When the etch step (*O)3Si(CH3) + HF(g) + H2O(g) → (*O)2SiF(CH3) + *OH + H2O(g) (HF breaking the Si-O back bond, with H2O as the proton's relay) on α-cristobalite SiO2(101) with 4.9 single silanols per nm² (1.63 nm² cell) is calculated with rev-vdW-DF2//r2SCAN+rVV10 (remark: not checked against measurements), the E_coads (both molecules before reaction, negative when bound) is -1.32 eV, the ΔE_rxn with reactants and products at infinite separation is 0.70 eV, the ΔE_r for the most favorable site identified (isolated reactants → isolated products) is -0.38 eV and the energy change on forming the adsorbed products from the separated reactants is 0.32 eV. When the etch step (*Si)SiH2Cl + HF(g) + H2O(g) → *SiH + H2O(g) + SiH2ClF(g) (HF breaking the last Si-Si back bond, with H2O as the proton's relay) on Si(111), with one H on each top Si atom (1.15 nm² cell) is calculated with HSE06-D3(BJ)//r2SCAN+rVV10 with a ωB97M-V cluster correction (remark: not checked against measurements), the E_coads (both molecules before reaction, negative when bound) is -0.65 eV, the ΔE_rxn with reactants and products at infinite separation is -1.04 eV, the energy change on forming the adsorbed products from the separated reactants is -1.52 eV and the energy cost of releasing both volatile products from the surface into the gas phase is 0.48 eV. When the etch step (*N)2(*NH)Ge(NH2) + HF(g) + H2O(g) → (*N)2(*NH)GeF + H2O(g) + NH3(g) (HF replacing NH2, with H2O as the proton's relay; Ge in place of the reacting Si atom) on NH2/NH-terminated β-Si3N4(0001) (6.0 NH2/nm², 6.0 NH/nm²) (periodic slab with a lateral area of 1.50 nm²) is calculated with HSE06-D3(BJ)//r2SCAN+rVV10 (remark: not checked against measurements), the E_coads (both molecules before reaction, negative when bound) is -1.29 eV, the ΔE_rxn with reactants and products at infinite separation is -0.53 eV, the energy change on forming the adsorbed products from the separated reactants is -1.25 eV and the energy cost of releasing both volatile products from the surface into the gas phase is 0.72 eV.